DFT results

compound & symmetry & case & functional & calculated smallest valence-to-conduction band gap at the same k-point [eV] \\
\hline
AgGa$_2$LiS$_4$ & I$\bar{4}$2m & under biaxial strain of -1.2% in the (001) plane & evGW0@r2SCAN & 3.122 \\